Computed values

DFT-r2SCAN run on rhombohedral LaAlO3, fluorine–vacancy complex (F(O)–v(Al)) (remark: the host may rearrange around F_O–v_Al(+1); a level of F_O–v_Al may be missing) finished: ε(-2/+1) − Ev = 0.26 eV